Calculated properties

Q: What does a mean-field microkinetic model on optB88-vdW//rev-vdW-DF2 (worse than guessing on published processes) give for thermal ALD of iridium on Ir(111) with Ir(CH2CHCH2)(CO)3 as the precursor, followed by O2 and then NH3 (doses: 10 Pa for 2 s then 100 Pa for 10 s then 100 Pa for 10 s, with 5 s purges) (remark: this model missed its lab check; the model has no sink for the precursor's carbon, so any that stays limits growth; unlimited, CVD-like growth from an endless supply of gas, with solid C favoured; not yet steady)?
A: The net Ir growth per cycle (100 °C) is 3.6 atoms/nm².